Calculated properties

r2SCAN+rVV10 gives a free-standing rutile (P42/mnm) TiO2(101) slab with 6 cation layers (pristine surfaces, ε_biaxial = -2%) (remark: not checked against measurements; these methods wrongly put other TiO2 phases below rutile) an energy relative to the bulk rutile (P42/mnm) phase without strain of 405.2 meV per cation and an energy of the equally strained crystal that it was cut from relative to the bulk rutile (P42/mnm) phase without strain of 31.9 meV per cation.